Simulation summary

scalar-relativistic r2SCAN gives an isolated pair of neutral Mn and Au atoms (lowest electronic state found) a highest occupied molecular orbital energy at a separation of 0.7 Å of -4.39 eV, a highest occupied molecular orbital energy at a separation of 0.8 Å of -4.06 eV, a highest occupied molecular orbital energy at a separation of 0.9 Å of -3.97 eV, a highest occupied molecular orbital energy at a separation of 1 Å of -4.22 eV, a highest occupied molecular orbital energy at a separation of 1.1 Å of -4.14 eV and a highest occupied molecular orbital energy at a separation of 1.2 Å of -4.19 eV.